First-principles data

* SnPb3CGe3 (space group P3m1, no. 156): PBEsol (remark: without LO-TO splitting) highest-frequency Γ mode without LO–TO splitting 443 1/cm
* Ge5SSe3Te (space group R3m, no. 160), under biaxial strain of -0.5% in the (0001) plane: HSE06 calculated E_gap 0.44 eV